DFT results

amorphous TiO2 with 4.1 OH per nm², reaction OH* + Hacac → acac* + H2O (Hacac = acetylacetone (enol)), 1.46 nm² cell, gas at 10 Pa by transition-state theory on ωB97M-V//r2SCAN+rVV10 (remark: r2SCAN+rVV10 missed its lab check on sticking probabilities; one patch of a glass that a learned potential made; with estimated vibrations) => Arrhenius activation energy of the reaction from the adsorbed state (250 °C) 0.07 eV, log10 of the rate constant of the reaction from the adsorbed state in s⁻¹ (250 °C) 12.2, log10 of the reverse rate constant in s⁻¹ (250 °C) 12.0, log10 of the reaction probability per collision (250 °C) -2.2
amorphous SiO2 with 4.1 OH per nm², reaction O-H* + Hf(OtBu)4 → O-Hf(OtBu)3* + tBuOH (Hf(OtBu)4 = tetrakis(tert-butoxo)hafnium) at a full inhibitor layer of bis(dimethylamino)dimethylsilane (bound by SiMe2(NMe2)2 + H* → SiC4H12N* + C2H7N; 2.1 per nm²), less one molecule per cell,, 1.45 nm² cell, gas at 10 Pa by transition-state theory on HSE06-D3(BJ)//r2SCAN+rVV10 (remark: not checked against measurements; crowded by its periodic images; one patch of a glass that a learned potential made; the reference layer relaxed to a lower form; the slab has a lower form; with estimated vibrations) => Arrhenius activation energy of the reaction from the adsorbed state (250 °C) 0.59 eV, log10 of the rate constant of the reaction from the adsorbed state in s⁻¹ (250 °C) 6.0
OH-terminated amorphous HfO2 (6.7 OH nm⁻²), reaction O-H* + HfCl4 → O-HfCl3* + HCl at a full inhibitor layer of trimethoxy(phenyl)silane (bound by SiPh(OMe)3 + H* → SiC8H11O2* + CH4O; 2.5 per nm²), less one molecule per cell,, 1.19 nm² cell, gas at 10 Pa by transition-state theory on optB88-vdW//r2SCAN+rVV10 (remark: not checked against measurements; one patch of a glass that a learned potential made; the reference layer relaxed to a lower form; with estimated vibrations) => Arrhenius activation energy of the reaction from the adsorbed state (250 °C) 1.73 eV, log10 of the rate constant of the reaction from the adsorbed state in s⁻¹ (250 °C) -3.5, log10 of the reverse rate constant in s⁻¹ (250 °C) 1.9, Arrhenius activation energy of desorption of the gaseous product (250 °C) 0.39 eV, log10 of the rate constant of desorption of the gaseous product in s⁻¹ (250 °C) 10.5, log10 of the reaction probability per collision (250 °C) 0.0
amorphous Si3N4 with 4.3 NH2 and 4.3 NH per nm², reaction N-H* + MoO2Cl2 → N-MoO2Cl* + HCl at a full inhibitor layer of 2,2,6,6-tetramethyl-3,5-heptanedione (enol) (bound by Hthd + NH2* → C11H19O2* + NH3; 1.7 per nm²), 1.16 nm² cell, gas at 10 Pa by transition-state theory on HSE06-D3(BJ)//r2SCAN+rVV10 (remark: not checked against measurements; from a constrained structure, not a true saddle; its edge-sharing tetrahedra may be unusually reactive; one patch of a glass that a learned potential made; the slab has a lower form; with estimated vibrations) => Arrhenius activation energy of the reaction from the adsorbed state (400 °C) 1.56 eV, log10 of the rate constant of the reaction from the adsorbed state in s⁻¹ (400 °C) 0.7, log10 of the reaction probability per collision (400 °C) -13.4
bare (111) face of copper, reaction Ru(tmm)(CO)3 → Ru(tmm)(CO)2* + CO* (Ru(tmm)(CO)3 = tricarbonyl(trimethylenemethane)ruthenium) at a full inhibitor layer of 1-hexyne (bound by BuCCH → C6H9* + ½ H2; 6.1 per nm²), 1.48 nm² cell, gas at 10 Pa by transition-state theory on rev-vdW-DF2//r2SCAN+rVV10 (remark: not checked against measurements; a surface atom is drawn up, over an unknown barrier; from a constrained structure, not a true saddle; its electronic state is in doubt; with estimated vibrations) => Arrhenius activation energy of the reaction from the adsorbed state (250 °C) 3.30 eV, log10 of the rate constant of the reaction from the adsorbed state in s⁻¹ (250 °C) -18.7, log10 of the reaction probability per collision (250 °C) -35.1
O-covered TiN(111) (1 ML O in the sites the next N layer would occupy), 1/3 of the O carrying H, reaction O-H* + WF6 → O-WF5* + HF, 0.93 nm² cell, gas at 10 Pa by transition-state theory on r2SCAN+rVV10 (remark: this method missed its lab check on sticking probabilities; crowded by its periodic images; the adsorbed molecule is an ion) => Arrhenius activation energy of the reaction from the adsorbed state (250 °C) 0.60 eV, log10 of the prefactor of the reaction from the adsorbed state in s⁻¹ (250 °C) 11.6, log10 of the rate constant of the reaction from the adsorbed state in s⁻¹ (250 °C) 5.9
bare W(110), reaction Mo(cht)(CO)3 → Mo(cht)(CO)2* + CO* (Mo(cht)(CO)3 = tricarbonyl(cycloheptatriene)molybdenum) at a full inhibitor layer of 3-hexyne (bound by hexyne → C6H9* + ½ H2; 3.4 per nm²), less one molecule per cell,, 1.48 nm² cell, gas at 10 Pa by transition-state theory on r2SCAN+rVV10 (remark: not checked against measurements; from a constrained structure, not a true saddle; the rate leaves out the wait in a deeper state, so may be far too fast; the top may be a constrained point on the way into the layer; with estimated vibrations) => Arrhenius activation energy of the reaction from the adsorbed state (250 °C) 0.46 eV, log10 of the prefactor of the reaction from the adsorbed state in s⁻¹ (250 °C) 13.5, log10 of the rate constant of the reaction from the adsorbed state in s⁻¹ (250 °C) 9.0, log10 of the reaction probability per collision (250 °C) -3.5
bare NiAl(110), reaction [C6H6N]* + HfCl4 → Cl* + [C6H6N]HfCl3 at a full inhibitor layer of aniline (bound by aniline → C6H6N* + ½ H2; 4.3 per nm²), 0.92 nm² cell, gas at 10 Pa by transition-state theory on rev-vdW-DF2//r2SCAN+rVV10 (remark: not checked against measurements; a lower path may exist; from a constrained structure, not a true saddle; with estimated vibrations) => Arrhenius activation energy of the reaction from the adsorbed state (250 °C) 2.00 eV, log10 of the rate constant of the reaction from the adsorbed state in s⁻¹ (250 °C) -6.8, log10 of the reaction probability per collision (250 °C) -21.4
bare amorphous Al2O3, reaction aniline → NHPh* + H* (by N-H scission), 1.11 nm² cell, gas at 10 Pa by transition-state theory on optB88-vdW//r2SCAN+rVV10 (remark: r2SCAN+rVV10 missed its lab check on sticking probabilities; one patch of a glass that a learned potential made) => Arrhenius activation energy of the reaction from the adsorbed state (250 °C) 0.86 eV, log10 of the rate constant of the reaction from the adsorbed state in s⁻¹ (250 °C) 5.0, log10 of the reverse rate constant in s⁻¹ (250 °C) 5.1, log10 of the forward rate per site in s⁻¹, ignoring the reverse reaction (250 °C) 4.3
bare (0001) face of ruthenium, reaction Mo(NtBu)2(NMe2)2 → C12H29MoN4* + H* (by C-H scission; Mo(NtBu)2(NMe2)2 = bis(tert-butylimido)bis(dimethylamido)molybdenum), 1.57 nm² cell, gas at 10 Pa by transition-state theory on optB88-vdW//r2SCAN+rVV10 (remark: r2SCAN+rVV10 missed its lab check on sticking probabilities; with estimated vibrations) => Arrhenius activation energy of the reaction from the adsorbed state (250 °C) 0.36 eV, log10 of the rate constant of the reaction from the adsorbed state in s⁻¹ (250 °C) 10.5, log10 of the reverse rate constant in s⁻¹ (250 °C) 4.3, log10 of the reaction probability per collision (250 °C) 0.0
monoclinic ZrO2(-111), hydroxylated (4.5 bridging OH per nm²), reaction O-H* + Ru(EtCp)2 → O-Ru(EtCp)* + EtCpH (Ru(EtCp)2 = bis(ethylcyclopentadienyl)ruthenium) at a full inhibitor layer of aniline (bound by aniline + OH* → C6H6N* + H2O; 2.3 per nm²), 1.33 nm² cell, gas at 10 Pa by transition-state theory on HSE06-D3(BJ)//r2SCAN+rVV10 (remark: not checked against measurements; from a constrained structure, not a true saddle; with estimated vibrations) => Arrhenius activation energy of the reaction from the adsorbed state (250 °C) 2.12 eV, log10 of the rate constant of the reaction from the adsorbed state in s⁻¹ (250 °C) -7.9, log10 of the reaction probability per collision (250 °C) -16.5
AlN(0001), with NH2 on three in four of the top Al atoms and NH3 on the rest, reaction N-H* + Ru(dmpd)2 → N-Ru(dmpd)* + Hdmpd (Ru(dmpd)2 = bis(2,4-dimethylpentadienyl)ruthenium), 1.00 nm² cell, gas at 10 Pa by transition-state theory on HSE06-D3(BJ)//r2SCAN+rVV10 (remark: r2SCAN+rVV10 missed its lab check on sticking probabilities; a lower path may exist; the polar slab has an unscreened field) => Arrhenius activation energy of the reaction from the adsorbed state (250 °C) 2.92 eV, log10 of the rate constant of the reaction from the adsorbed state in s⁻¹ (250 °C) -15.5, log10 of the reverse rate constant in s⁻¹ (250 °C) 7.4, log10 of the reaction probability per collision (250 °C) -26.9